Calculated properties

We ran r²SCAN+U on BaSrPbMn2Al9O20 (P1) and found that its electric field gradient V_zz at Ba is -15.8 ×10²¹ V/m², its EFG asymmetry parameter η at the Ba site is 0.81, its absolute value of the nuclear quadrupole coupling constant of barium is 89.9 MHz, its highest NQR transition frequency for Ba is 49.7 MHz, its electric field gradient V_zz at Sr is -5.23 ×10²¹ V/m² and its EFG asymmetry parameter η at the Sr site is 0.23.
We ran r2SCAN meta-GGA on Cu4Pd8Y (I4/mmm, tetragonal) and found that its Y 4d electron count per atom (filled states) is 1.8, its occupied Y 4d band center relative to the Fermi level is -2.81 eV, its Pd 4d electron count per atom (filled states) is 9.4, its occupied Pd 4d band center relative to the Fermi level is -2.47 eV, its Cu 3d electron count per atom (filled states) is 9.8 and its occupied Cu 3d band center relative to the Fermi level is -2.35 eV.